Computed values

Within derived from diffusion Monte Carlo on cohesion (with LDA's fixed nodes) and from the RPA on formation and cohesion (on r²SCAN's orbitals), Al$_2$S$_2$Se in Cc, monoclinic is found to have a cohesive-energy deficit in the random-phase approximation (RPA) of 0.20 eV/atom.
olivine dimagnesium silicate was studied in derived from diffusion Monte Carlo on cohesion (with LDA's fixed nodes) and from the RPA on formation and cohesion (on r²SCAN's orbitals), where its cohesive-energy deficit in the random-phase approximation (RPA) equals 0.22 eV/atom.
Within derived from diffusion Monte Carlo on cohesion (with LDA's fixed nodes) and from the RPA on formation and cohesion (on r²SCAN's orbitals), As$_4$Se$_8$Si in P$\bar{4}$, tetragonal is found to have a cohesive-energy deficit in the random-phase approximation (RPA) of 0.15 eV/atom.
Within derived from diffusion Monte Carlo on cohesion (with LDA's fixed nodes) and from the RPA on formation and cohesion (on r²SCAN's orbitals), strontium diiodide (SrI$_2$) in Pnma, orthorhombic is found to have a cohesive-energy deficit in the random-phase approximation (RPA) of 0.21 eV/atom.
Within derived from diffusion Monte Carlo on cohesion (with LDA's fixed nodes) and from the RPA on formation and cohesion (on r²SCAN's orbitals), H$_{11}$N$_2$O$_8$PS in Pc, monoclinic is found to have a cohesive-energy deficit in the random-phase approximation (RPA) of 0.22 eV/atom.
Al$_2$BeN$_4$Si in Pmn2$_1$, orthorhombic was studied in derived from diffusion Monte Carlo on cohesion (with LDA's fixed nodes) and from the RPA on formation and cohesion (on r²SCAN's orbitals), where its cohesive-energy deficit in the random-phase approximation (RPA) equals 0.22 eV/atom.
CaSiSr in Pnma, orthorhombic was studied in derived from diffusion Monte Carlo on cohesion (with LDA's fixed nodes) and from the RPA on formation and cohesion (on r²SCAN's orbitals), where its cohesive-energy deficit in the random-phase approximation (RPA) equals 0.23 eV/atom.
Within derived from diffusion Monte Carlo on cohesion (with LDA's fixed nodes) and from the RPA on formation and cohesion (on r²SCAN's orbitals), chalcopyrite BeP$_2$Si is found to have a cohesive-energy deficit in the random-phase approximation (RPA) of 0.10 eV/atom.